At the HISS level, interstitial H in amorphous InGaZnO4 of low density (5.53 g/cm³) (remark: a learned potential made the glass; the activation energy is too high, to judge by measurements) shows a standard deviation among samples of the long-range migration barrier measured from the deepest site, charge +1 of 0.17 eV.

At the HSE06 level, vacant O site in amorphous Ga–Zn oxide (Ga:Zn = 2:1) (remark: a learned potential made the glass; not checked against measurements) shows a standard deviation among samples of the long-range migration barrier measured from the deepest site, charge +2 of 0.27 eV.